Computed values

At the r2SCAN level, an O atom (bonded to 1 Ga and 3 Zn; 3.43 Å from the defect) at an O vacancy holding one H (charge +1; as H on metal; the missing O was bonded to 2 In and 2 Zn; nearest metals Zn at 2.0 Å, In at 2.2 Å, Zn at 2.2 Å, In at 2.3 Å and Ga at 3.7 Å) in non-crystalline In–Ga–Zn oxide with [In]:[Ga]:[Zn] = 5:1:6 (remark: not checked against measurements; a learned potential made the glass; without the cell's charged background, about 0.2 eV higher per unit of positive charge; with the core hole its sign may differ) shows an O 1s binding energy shift in the initial-state approximation, relative to the O mean in the pristine film of 0.08 eV and a ΔEB(O 1s, initial state) with respect to the same site in the defect-free cell of -0.07 eV.
At the ωB97M-V//ωB97X-D3(BJ) level, the gas-phase reaction Se(SiH3)Cl⁻ → SeCl⁻ + SiH3 (remark: not checked against measurements) shows a reaction energy for dissociation at 0 K of 2.55 eV.
At the r2SCAN level, an O atom (bonded to 3 In and 1 Ga; 3.59 Å from the defect) at interstitial H (charge +1; as a hydroxyl; nearest metals In at 2.6 Å, In at 2.6 Å, In at 2.9 Å, In at 3.2 Å and Ga at 3.4 Å) in amorphous In-Ga oxide (In:Ga = 2:1) (remark: such values missed their lab check; a learned potential made the glass) shows a ¹⁷O quadrupolar coupling constant C_Q of -1.96 MHz and an asymmetry parameter η of the electric field gradient tensor of 0.05.
According to detailed balance with unit sticking on rev-vdW-DF2, SiCl2F2 adsorbed on Si-terminated CoSi2(111) (remark: this method missed its lab check on binding energies) has a log10 k_des (s⁻¹) at 200 °C of 13.3, a log10 k_des (s⁻¹) at 300 °C of 13.7 and a log10 k_des (s⁻¹) at 400 °C of 13.9.